First-principles data

Crystal	Space group	Method	Result
triclinic Ba4CuIr2O9	#1	r2SCAN+U	total magnetic moment per atom 0.06 Bohr magnetons per atom
KC2O2N5	P-1	r2SCAN	bulk modulus B 18 GPa
α-NaFeO2-type KBiS2	-	r2SCAN+rVV10	principal EFG component Vzz at the K site -1.51 ×10²¹ V/m²; K quadrupolar asymmetry parameter ηQ 0.00; magnitude of the K quadrupole coupling constant 2.20 MHz; highest ν_NQR(K) 1.10 MHz; principal EFG component Vzz at the Bi site 2.84 ×10²¹ V/m²; Bi quadrupolar asymmetry parameter ηQ 0.00
SrNbV2O8	P-3m1	r2SCAN	site-averaged Nb spin moment (incl. induced contributions) 0.47 Bohr magnetons; site-averaged V spin moment (incl. induced contributions) 0.26 Bohr magnetons
monoclinic MgZnSi2O6	#15	r2SCAN	closest Si–O contact distance 1.61 Å; closest Zn–O contact distance 1.93 Å; closest Mg–O contact distance 2.03 Å
CsBr2F7	P21/c	r2SCAN shifted to the HSE06 gap	RI at 589 nm (along b) 1.64; refractive index at 589 nm normal to the ab plane 1.67; refractive index at 589 nm for light polarized along a 1.73
tetragonal MgVNi6	#123	r2SCAN	closest Ni–Ni contact distance 2.45 Å; closest V–Ni contact distance 2.45 Å; closest Mg–Ni contact distance 2.52 Å
monoclinic CeAsO3	#11	r2SCAN+U	rigidity modulus 39.1 GPa; modulus of elasticity 105 GPa; transverse contraction ratio 0.34; crystal density 6.30 g/cm^3; K 107 GPa; elastic anisotropy (universal index) 3.1